| formula | symmetry | functional | result | observed |
|---|---|---|---|---|
| CuO | P4₂/mmc | r²SCAN | density-of-states mass of conduction electrons 3.3 m0; Nc at 300 K 1.5e+20 cm⁻³; splitting between the lowest CB and the next like-spin CB 0.75 eV; effective mass of holes 1.5 m0; valence band DOS mass 2.7 m0; VB effective density of states at 300 K 1.1e+20 cm⁻³ | CuO (monoclinic, C2/c): hole mass 0.5 m_e (polycrystal, 4.2 K, polaron mass, photoexcited holes, 35 GHz, cyclotron resonance) |
| C₁₇H₁₈ClNO | P1̄ | r²SCAN+rVV10 shifted to the HSE06 gap | direct optical absorption onset E_onset at 1 μm⁻¹ 4.21 eV; calculated optical absorption onset relative to Eg 0.04 eV; direct optical absorption onset E_onset at 10 μm⁻¹ 4.28 eV; direct optical absorption coefficient α at λ = 589 nm 0.00 per μm; ideal PCE at 0.5 μm absorber thickness (direct transitions only) 0.0 % | - |
| C₁₂H₁₈Mn₃N₄O₁₈ | P1̄ | HSE06 | highest Mn on-site moment magnitude within atom-centered spheres 4.24 Bohr magnetons | - |
| TlCu2F4 | C2/c | r²SCAN+U | Cu–F nearest-neighbor distance 1.90 angstrom; Tl–F nearest-neighbor distance 2.75 angstrom | - |
| KVI₄ | P1̄ | r²SCAN+U+rVV10 | V–I nearest-neighbor distance 2.75 angstrom; K–I nearest-neighbor distance 3.46 angstrom | - |
| LaAgGa | Pmma | r²SCAN | EFG Vzz (Ga) 1.71 ×10²¹ V/m²; quadrupole asymmetry parameter for gallium 0.56; magnitude of CQ(Ga) 7.06 MHz; max. NQR freq. (Ga) 3.71 MHz | - |
| Rb₂Sn₂O₃ | R3̄m | r²SCAN | energy separation between the two highest valence bands 2.18 eV | - |
| Rb₃Tm₂BiS₆ | C2/m | r²SCAN+rVV10 | energy separation between the two highest valence bands 0.30 eV | - |